Computed values

splitting of chemisorbed SiHI2 into adsorbed SiHI and an iodine adatom on Si-terminated NiSi2(111)
functional: harmonic transition-state theory on r2SCAN+rVV10//rev-vdW-DF2
remark: the same calculation in rev-vdW-DF2 missed its lab check on barriers
log10 of the forward rate constant in s⁻¹ at 200 °C: 5.4
log10 of the forward rate constant in s⁻¹ at 300 °C: 6.7
log10 of the forward rate constant in s⁻¹ at 400 °C: 7.5
log10 of the reverse rate constant in s⁻¹ at 300 °C, per site at unit coverages: 5.3

elementary step SiCl3CH3* → CH3* + SiCl3* on the Ru/Si-terminated (110) surface of RuSi in the CsCl structure type
functional: harmonic transition-state theory on RPBE//rev-vdW-DF2
remark: DFT didn't follow the whole path; an earlier saddle may be higher; further bonds break past the saddle; the reactant is unbound in this method, so this means little
log10 of the forward rate constant in s⁻¹ at 200 °C: -1.7
log10 of the forward rate constant in s⁻¹ at 300 °C: 0.5
log10 of the forward rate constant in s⁻¹ at 400 °C: 2.1

reaction CH* → C* + H* on Ni/Si-terminated NiSi(111) precovered with 7.8 Si per nm², supercell area of 1.16 nm²
functional: harmonic transition-state theory on optB88-vdW//rev-vdW-DF2
remark: the same calculation in rev-vdW-DF2 missed its lab check on clean surfaces' barriers; the surface itself rearranges
log10 of the forward rate constant in s⁻¹ at 200 °C: -7.9
log10 of the forward rate constant in s⁻¹ at 300 °C: -4.2
log10 of the forward rate constant in s⁻¹ at 400 °C: -1.6
log10 of the reverse rate constant in s⁻¹ at 300 °C, per site at unit coverages: -0.9

C2H6* → 2 CH3* on the Si-terminated HfSi(210) surface (b < c < a)
functional: harmonic transition-state theory on optB88-vdW//rev-vdW-DF2
remark: the same calculation in rev-vdW-DF2 missed its lab check on barriers
log10 of the forward rate constant in s⁻¹ at 200 °C: -14.3
log10 of the forward rate constant in s⁻¹ at 300 °C: -9.7
log10 of the forward rate constant in s⁻¹ at 400 °C: -6.4
log10 of the reverse rate constant in s⁻¹ at 300 °C, per site at unit coverages: -2.3
common logarithm of the reaction probability per molecule striking the surface from the gas at 300 °C: -20.9

the reaction Al(N(CH3)2)(CH3O)* → Al(CH3O)* + N(CH3)2* on Al-terminated Al3Ta(110)
functional: harmonic transition-state theory on optB88-vdW//rev-vdW-DF2
remark: the same calculation in rev-vdW-DF2 missed its lab check on barriers
log10 of the forward rate constant in s⁻¹ at 200 °C: 3.1
log10 of the forward rate constant in s⁻¹ at 300 °C: 5.0
log10 of the forward rate constant in s⁻¹ at 400 °C: 6.3
log10 of the reverse rate constant in s⁻¹ at 300 °C, per site at unit coverages: 9.1

reaction Al(CH3CH(CH2)CH3)2(EtCp)* → Al(CH3CH(CH2)CH3)2* + (EtCp)* on Al/Co-terminated CoAl(110)
functional: harmonic transition-state theory on r2SCAN+rVV10//rev-vdW-DF2
remark: the same calculation in rev-vdW-DF2 missed its lab check on barriers; the program warned about an electronic state; the slab's lower magnetic state isn't used
log10 of the forward rate constant in s⁻¹ at 200 °C: 5.5
log10 of the forward rate constant in s⁻¹ at 300 °C: 6.9
log10 of the forward rate constant in s⁻¹ at 400 °C: 7.9

CHCC* dissociation into CHC* and C* on Ru(10-11)
functional: harmonic transition-state theory on optB88-vdW//rev-vdW-DF2
remark: the same calculation in rev-vdW-DF2 missed its lab check on barriers
log10 of the forward rate constant in s⁻¹ at 200 °C: 2.4
log10 of the forward rate constant in s⁻¹ at 300 °C: 4.3
log10 of the forward rate constant in s⁻¹ at 400 °C: 5.6
log10 of the reverse rate constant in s⁻¹ at 300 °C, per site at unit coverages: -2.5

the reaction CH3CCH2* → CH3* + CH2C* on N/Ti-terminated TiN(100)
functional: harmonic transition-state theory on rev-vdW-DF2
remark: this method missed its lab check on barriers
log10 of the forward rate constant in s⁻¹ at 200 °C: -3.0
log10 of the forward rate constant in s⁻¹ at 300 °C: -0.4
log10 of the forward rate constant in s⁻¹ at 400 °C: 1.4
log10 of the reverse rate constant in s⁻¹ at 300 °C, per site at unit coverages: 5.9